DFT results

titanium silicon carbide (Ti3SiC2) (space group P6_3/mmc, hexagonal), diffusion of interstitial rhodium / PBEsol on r2SCAN geometries (remark: not checked against measurements) / E_m in the (001) plane 0.39 eV / upper bound on the migration barrier for three-dimensional diffusion 8.44 eV / highest saddle-point energy along the Rh diffusion path relative to bulk Rh 0.62 eV
niobium carbide (NbC) (space group Fm-3m, cubic), vanadium diffusion via vacancies, on Nb's site, paired with a vacancy of Nb / r2SCAN meta-GGA (remark: not checked against measurements; activation energies built on it missed their lab check) / 3D migration barrier 4.48 eV / highest saddle-point energy for solute jumps, relative to the most stable solute–vacancy pair 3.60 eV
tantalum (Ta) (space group Im-3m, cubic), bismuth diffusion via vacancies, on Ta's site, paired with a vacancy of Ta / RPBE on r2SCAN geometries (remark: not checked against measurements) / 3D migration barrier 1.03 eV / highest saddle-point energy for solute jumps, relative to the most stable solute–vacancy pair 0.38 eV / E_b(solute–vacancy), with E_b > 0 for attraction 0.59 eV
copper (Cu) (space group Fm-3m, cubic), antimony diffusion via vacancies, on Cu's site, paired with a vacancy of Cu / optB86b-vdW on r2SCAN geometries (remark: not checked against measurements) / 3D migration barrier 0.82 eV / highest saddle-point energy for solute jumps, relative to the most stable solute–vacancy pair 0.46 eV / E_b(solute–vacancy), with E_b > 0 for attraction 0.41 eV
vanadium nitride (VN) (space group P-6m2, hexagonal), diffusion of interstitial niobium / r2SCAN meta-GGA (remark: not checked against measurements) / E_m in the (001) plane 3.03 eV / upper bound on the migration barrier for three-dimensional diffusion 3.41 eV / highest saddle-point energy along the Nb diffusion path relative to bulk Nb 12.92 eV / energy of the true interstitial relative to the lowest-energy configuration, in which it occupies a host site 2.46 eV / E_m for the direct interstitial mechanism, solute never residing on a host site 2.57 eV
diffusion of the Ti self-interstitial along the Σ13 (510)[001] symmetric tilt grain boundary in rock-salt TiN / RPBE (remark: not checked against measurements) / energy barrier to migration along [001] 0.79 eV
diffusion of the interstitial B along the (112)[1-10] symmetric tilt grain boundary in C11b MoSi2 / DFT (PBEsol) (remark: not checked against measurements; a path might leave an antisite behind) / energy barrier to migration along [1-10] 2.64 eV / energy barrier to migration along [11-1] 1.82 eV / lowest-direction migration energy relative to bulk -0.12 eV / migration barrier in the easiest direction minus the bulk's, plus the segregation energy -1.61 eV
tetragonal germanium dioxide, diffusion of interstitial silver, path: the lowest for long-range travel along one line, charge +1 / r2SCAN meta-GGA (remark: not checked against measurements) / migration energy 0.19 eV